DFT results

## MgZnO2 (Pmc21) with Sn on 3.12% of the Zn sites (6.6×10²⁰ cm⁻³), ordered alloy, periodic array of neutral dopants, at the undoped r2SCAN lattice, no spin-orbit coupling
TASK on r2SCAN geometries results
remark: not checked against measurements
computed average energy of the Sn s in-gap band measured from the valence-band maximum: 2.11 eV
computed lower edge of the Sn s gap level relative to the VBM: 2.04 eV
computed upper edge of the Sn s impurity band in the gap, above the VBM: 2.13 eV
Sn s gap-state filling: 100 %
tin share of the tin s level in the band gap: 28 %